Simulation summary

oxygen vacancy near the interface of (110)-oriented In0.5Ga0.5As with Al2O3, 0.8 Å into the amorphous Al2O3 from interface 2, the lower (110) face of In0.5Ga0.5As against Al2O3, at a site bonded to 2 Al + 1 Ga, Fermi level at the VBM of In0.5Ga0.5As, against O2 molecules by HISS (remark: one site in one model; includes a wider rearrangement of the stack; not checked against measurements) => E_f (q = 0) 6.10 eV, E_f (q = -1) 7.01 eV
interstitially incorporated O close to where an amorphous SiO2 film meets a single layer of MoS2, 0.1 Å into the monolayer MoS2 from interface 1, bonded to 1 S at charge 0, bonded to 1 S at charge -2, Fermi level at the VBM of monolayer MoS2, against O2 molecules by r²SCAN+rVV10 (remark: one site in one model; a charge may be bound only by the small cell; not checked against measurements) => E_f (q = -1) 1.21 eV
AlH(CH3) on Cp-covered Al3Sc(111) (mixed Al/Sc termination, initially 3.0 Cp ligands per nm²), slab cell with a surface area of 2.03 nm² by rev-vdW-DF2 (remark: this method missed its lab check on clean surfaces; the surface itself rearranges; may include a further rebuilding of the surface) => formation energy from bulk Al and gaseous CH4 -0.19 eV
N_O near the Al2O3/Al0.25Ga0.75N(0001) interface, 2.9 Å into the amorphous Al2O3 from interface 2, the N face, (000-1), of Al0.25Ga0.75N against Al2O3, at a site bonded to 3 Al, Fermi level at the VBM of Al0.25Ga0.75N, against N2 molecules and O2 molecules by HSE06 (remark: one site in one model; not checked against measurements) => E_f (q = 0) 5.66 eV, E_f (q = -1) 7.56 eV